{"formula": "lithium- and titanium-codoped wurtzite GaN, with 12.5% and 25% of cation sites occupied, respectively", "case": "stress-free, one quasi-random Ga30Ti12Li6N48 cell, uniform polarization reversal through the layered hexagonal structure", "xc": "HSE06 on r2SCAN+rVV10 geometries", "remark": "not checked against measurements", "polarization reversal barrier [meV per formula unit]": 180.5}
{"formula": "wurtzite Al0.75Sc0.25N with Mg on 2.08% of the cation sites and Zr on 2.08% of the cation sites", "case": "stress-free, one quasi-random Al34Sc12ZrMgN48 cell, lowest unconstrained path found for polarization reversal in 48 formula units", "xc": "HSE06 on r2SCAN+rVV10 geometries", "remark": "not checked against measurements", "polarization reversal barrier [meV per formula unit]": 70.1}
{"formula": "ZrO2 (polar orthorhombic, No. 29) doped with Ca and W on 3.12% and 3.12% of the cation sites respectively", "case": "stress-free, one quasi-random Zr30CaWO64 cell, uniform polarization reversal with the polar and spacer layers swapping roles", "xc": "r2SCAN", "remark": "not checked against measurements", "polarization reversal barrier [meV per formula unit]": 30.4, "total energy change on polarization reversal with the dopant configuration frozen [meV per formula unit]": 0.0, "switched charge density along c divided by two (P_s) [μC/cm2]": 50.1}
{"formula": "ZrO2 (polar orthorhombic, No. 29) doped with Ge and Ce on 3.12% and 3.12% of the cation sites respectively", "case": "stress-free, one quasi-random Zr30GeCeO64 cell, lowest unconstrained path found for polarization reversal in 32 formula units", "xc": "LDA", "remark": "not checked against measurements", "polarization reversal barrier [meV per formula unit]": 14.2}
{"formula": "polar orthorhombic Hf0.5Zr0.5O2 (space group 29) with cation-site Sr at 3.12% and compensating O vacancies on 1.56% of the O sublattice", "case": "(001) film at -3% biaxial strain, one quasi-random Zr16Hf15SrO63 cell, lowest unconstrained path found for polarization reversal in 32 formula units", "xc": "r2SCAN+rVV10", "remark": "not checked against measurements; the path passes a structure below both polar states", "polarization reversal barrier [meV per formula unit]": 25.1}
{"formula": "Al,H-codoped polar orthorhombic ZrO2 (Pca2₁) with Al on 6.25% of cation sites and H on 3.12% of anion sites", "case": "stress-free, one quasi-random Zr30Al2O62H2 cell, uniform polarization reversal through the tetragonal structure", "xc": "PBEsol", "remark": "not checked against measurements", "polarization reversal barrier [meV per formula unit]": 44.5, "total energy change on polarization reversal with the dopant configuration frozen [meV per formula unit]": 32.8, "switched charge density along c divided by two (P_s) [μC/cm2]": 49.3}
{"formula": "polar orthorhombic Hf0.75Zr0.25O2 (space group 29) with cation-site Sr at 6.25% and compensating O vacancies on 3.12% of the O sublattice", "case": "stress-free, one quasi-random Hf23Zr7Sr2O62 cell, uniform polarization reversal with the polar and spacer layers swapping roles", "xc": "PBEsol", "remark": "not checked against measurements", "polarization reversal barrier [meV per formula unit]": 60.9, "total energy change on polarization reversal with the dopant configuration frozen [meV per formula unit]": 54.2, "switched charge density along c divided by two (P_s) [μC/cm2]": 46.0}
{"formula": "polar orthorhombic (Pca21) HfO2 with La on 6.25% of the cation sites and compensating vacancies on 1.56% of the O sites", "case": "(111) film at +1% biaxial strain, one quasi-random Hf30La2O63 cell, uniform polarization reversal with the polar and spacer layers swapping roles", "xc": "HSE06 on r2SCAN+rVV10 geometries", "remark": "not checked against measurements; may be too low, as this method's own top may lie elsewhere", "polarization reversal barrier [meV per formula unit]": 48.2}